First-principles data

Within r2SCAN+U, Al2As2Fe2O9 (space group Pbam, No. 55) (temperature: 300) is found to have a four-phonon scattering fraction for heat-carrying modes at room temperature from the Boltzmann transport equation with r2SCAN+U of 7.0 % and a r2SCAN+U BTE phonon MFP at 50% thermal conductivity accumulation at room temperature of 88.6 nm.
Ti5V2O13 (space group P-1) (temperature: 300) was studied in r2SCAN+U, where its four-phonon scattering fraction for heat-carrying modes at room temperature from the Boltzmann transport equation with r2SCAN+U equals 7.7 % and its r2SCAN+U BTE phonon MFP at 50% thermal conductivity accumulation at room temperature equals 28.2 nm.
Within r2SCAN+U, tungsten dioxide (space group Fm-3m, No. 225) (temperature: 300) is found to have a four-phonon scattering fraction for heat-carrying modes at room temperature from the Boltzmann transport equation with r2SCAN+U of 1.6 % and a r2SCAN+U BTE phonon MFP at 50% thermal conductivity accumulation at room temperature of 69.8 nm.
Within r2SCAN+U, Ni2O9Zn5 (space group I4_1/acd, No. 142) (temperature: 300) is found to have a four-phonon scattering fraction for heat-carrying modes at room temperature from the Boltzmann transport equation with r2SCAN+U of 7.0 % and a r2SCAN+U BTE phonon MFP at 50% thermal conductivity accumulation at room temperature of 41.7 nm.
Within r2SCAN+U, MgO2V (space group R-3m, No. 166) (temperature: 300, grain: 20) is found to have a four-phonon scattering fraction for heat-carrying modes at room temperature from the Boltzmann transport equation with r2SCAN+U of 7.9 % and a r2SCAN+U BTE phonon MFP at 50% thermal conductivity accumulation at room temperature of 37.4 nm.
CaO9V4 (space group P4/n, No. 85) (temperature: 300) was studied in r2SCAN+U, where its four-phonon scattering fraction for heat-carrying modes at room temperature from the Boltzmann transport equation with r2SCAN+U equals 5.8 % and its r2SCAN+U BTE phonon MFP at 50% thermal conductivity accumulation at room temperature equals 45.8 nm.
Within r2SCAN+U, Mg4NiO5 (space group P6_3/mmc, No. 194) (temperature: 300) is found to have a four-phonon scattering fraction for heat-carrying modes at room temperature from the Boltzmann transport equation with r2SCAN+U of 8.4 % and a r2SCAN+U BTE phonon MFP at 50% thermal conductivity accumulation at room temperature of 20.0 nm.
Within r2SCAN+U, alpha-NaFeO2 (space group R-3m) (temperature: 300) is found to have a four-phonon scattering fraction for heat-carrying modes at room temperature from the Boltzmann transport equation with r2SCAN+U of 6.8 % and a r2SCAN+U BTE phonon MFP at 50% thermal conductivity accumulation at room temperature of 20.0 nm.
Within r2SCAN+U, CuO2Pt (space group Pmna, No. 53) (temperature: 300) is found to have a four-phonon scattering fraction for heat-carrying modes at room temperature from the Boltzmann transport equation with r2SCAN+U of 13.8 % and a r2SCAN+U BTE phonon MFP at 50% thermal conductivity accumulation at room temperature of 204.9 nm.
O6Pt2Ti (space group Pnma, No. 62) was studied in r2SCAN+U, where its four-phonon scattering fraction for heat-carrying modes at room temperature from the Boltzmann transport equation with r2SCAN+U equals 2.9 % and its κ_lat/α_linear (300 K, r2SCAN+U) equals 5.96 MW/m.
Within r2SCAN+U, Cs3NiO3 (space group P2_1/c, No. 14) (temperature: 300) is found to have a four-phonon scattering fraction for heat-carrying modes at room temperature from the Boltzmann transport equation with r2SCAN+U of 16.0 % and a r2SCAN+U BTE phonon MFP at 50% thermal conductivity accumulation at room temperature of 3.8 nm.
MnTiO4 (space group Cmmm) (temperature: 300) was studied in r2SCAN+U, where its four-phonon scattering fraction for heat-carrying modes at room temperature from the Boltzmann transport equation with r2SCAN+U equals 6.3 % and its r2SCAN+U BTE phonon MFP at 50% thermal conductivity accumulation at room temperature equals 41.1 nm.